orthorhombic ordered Sn0.5Si0.5O2 (No. 65); CHGNet 0.3.0 (machine-learned potential); volume: 10.2 Å³ per atom
K2PbSnI6 (P4/mmm); PBE; lattice constant a: 6.324 angstrom; length of lattice vector c: 12.64 angstrom; D_calc: 3.828 g/cm3; average distance from each atom to its closest neighbor: 3.397 angstrom
TiCl2Br2 (Cmmm); LDA; volume: 32.6 Å³ per atom
rhombohedral Cd3S2Se (No. 146); r2SCAN; direction-averaged hole mass m_h (harmonic mean): 0.358 m_0